Simulation summary

tetragonal ordered Sr0.5Ca0.5IrSi (space group P4mm, No. 99)
functional: DFT-r2SCAN
resistivity times mean free path along worst axis: 21.7 ×10⁻¹⁶ Ω m²